DFT results

According to r2SCAN meta-GGA, the 197Au Mössbauer spectrum of Sc2CuAu in P4/mmm has a quadrupolar splitting for Au of 0.91 mm/s, a zz component of the Au electric-field-gradient tensor in its principal axis system of 8.56 ×10²¹ V/m² and an EFG asymmetry (Au) of 0.00. According to r2SCAN meta-GGA, the 197Au Mössbauer spectrum of La4AuC in C2/c has a quadrupolar splitting for Au of -1.36 mm/s, a zz component of the Au electric-field-gradient tensor in its principal axis system of -11.3 ×10²¹ V/m² and an EFG asymmetry (Au) of 0.90. According to r2SCAN meta-GGA, the 197Au Mössbauer resonance in Cu$_{3}$Au$_{3}$Zn in P6$_{3}$/m, No. 176 has a quadrupolar splitting for Au of -0.49 mm/s, a zz component of the Au electric-field-gradient tensor in its principal axis system of -4.52 ×10²¹ V/m² and an EFG asymmetry (Au) of 0.39. At the r2SCAN meta-GGA level, the 193Ir Mössbauer resonance in Rh$_{14}$IrPt in Amm2, No. 38 shows a quadrupolar splitting for Ir of -0.16 mm/s, a zz component of the Ir electric-field-gradient tensor in its principal axis system of -0.92 ×10²¹ V/m² and an EFG asymmetry (Ir) of 0.82. At the r2SCAN meta-GGA level, the 197Au Mössbauer resonance in Li$_{3}$AuS$_{2}$ in Ibam, No. 72 shows a quadrupolar splitting for Au of -5.44 mm/s, a zz component of the Au electric-field-gradient tensor in its principal axis system of -50.1 ×10²¹ V/m² and an EFG asymmetry (Au) of 0.38. At the r2SCAN meta-GGA level, the 197Au Mössbauer resonance in Pt$_{3}$Cu$_{6}$Au in P2$_{1}$/m, No. 11 shows a quadrupolar splitting for Au of 0.59 mm/s, a zz component of the Au electric-field-gradient tensor in its principal axis system of 5.56 ×10²¹ V/m² and an EFG asymmetry (Au) of 0.10. At the r2SCAN meta-GGA level, the 193Ir Mössbauer resonance in NiRuIr$_{2}$ in P4/mmm, No. 123 shows a quadrupolar splitting for Ir of 1.04 mm/s, a zz component of the Ir electric-field-gradient tensor in its principal axis system of 6.71 ×10²¹ V/m² and an EFG asymmetry (Ir) of 0.00. At the r2SCAN+rVV10 level, the 197Au Mössbauer resonance in LaAuTe in P4/nmm, No. 129 shows a quadrupolar splitting for Au of 2.13 mm/s, a zz component of the Au electric-field-gradient tensor in its principal axis system of 20.1 ×10²¹ V/m² and an EFG asymmetry (Au) of 0.00. At the r2SCAN meta-GGA level, the 197Au Mössbauer resonance in ScAuIn in P6$_{3}$/mmc, No. 194 shows a quadrupolar splitting for Au of -0.67 mm/s, a zz component of the Au electric-field-gradient tensor in its principal axis system of -6.31 ×10²¹ V/m² and an EFG asymmetry (Au) of 0.00. At the r2SCAN meta-GGA level, the 197Au Mössbauer resonance in Y$_{3}$Au$_{2}$Ga$_{4}$ in C2/m, No. 12 shows a quadrupolar splitting for Au of 3.96 mm/s, a zz component of the Au electric-field-gradient tensor in its principal axis system of 37.2 ×10²¹ V/m² and an EFG asymmetry (Au) of 0.18. According to r2SCAN meta-GGA, the 197Au Mössbauer spectrum of Au₂Ge₂Nd in I4/mmm has a quadrupolar splitting for Au of -0.96 mm/s, a zz component of the Au electric-field-gradient tensor in its principal axis system of -9.03 ×10²¹ V/m² and an EFG asymmetry (Au) of 0.00. According to r2SCAN meta-GGA, the 193Ir Mössbauer resonance in Sc$_{2}$IrGa$_{3}$ in Fmmm, No. 69 has a quadrupolar splitting for Ir of 5.37 mm/s, a zz component of the Ir electric-field-gradient tensor in its principal axis system of 34.8 ×10²¹ V/m² and an EFG asymmetry (Ir) of 0.05.